Simulation summary

Formula & Space group & Case & Functional & Density of states within about 0.2 eV of the Fermi level [states/eV per atom] \\
\hline
Zr2ZnIn & I4/mmm & (100) surface, 8.7 Å film & LDA & 0.951 \\